A (100)-oriented surface of PdEuGe3 in I4mm (d_slab = 6.6 Å) was studied in DFT (PBEsol), where its E_vac − E_F equals 4.10 eV.
Within DFT (PBEsol), the I_{Te} defect in SnHgCu2Te4 in I-42m (1 in every 16 substituted) is found to have a calculated E_LUMO − E_HOMO of 0.000 eV.
A (110)-oriented surface of Pb3Li8 in C2/m (d_slab = 8.1 Å) was studied in HISS, where its E_vac − E_F equals 3.80 eV.
Within AM05, a neutral Sn vacancy (2-fold site) in CaFeSn3 in I4mm (25-atom cell) is found to have a near-Fermi-level density of states (DOS, window half-width ≈ 0.4 eV) of 0.785 states/eV per atom, a spin polarization around the Fermi energy of -43.01 %, a net spin magnetization integrated over the cell of 9.672 μ_B and a highest spin magnetic moment among all atomic sites of 2.241 μ_B.
Within DFT-LDA, PtMg2Sr in Cmcm (remark: doubtful: it includes the strain energy of another functional's geometry) is found to have an enthalpy of formation of -0.61 eV per atom.
GaAlZn2Mg12 in P4/mmm was studied in OFR2, where its atomic volume equals 19.6 Å³ per atom.
Within HSE06 hybrid DFT, the (100) surface of CaPdAuAg in I-4m2 (4.2 Å film) is found to have an E_vac − E_F of 3.45 eV.
Within r2SCAN meta-GGA, the Zn_{Ga}^{0} defect in Ga2ZnHf6 in P-62m (27 atoms per supercell) is found to have a near-Fermi-level density of states (DOS, window half-width ≈ 0.4 eV) of 0.857 states/eV per atom.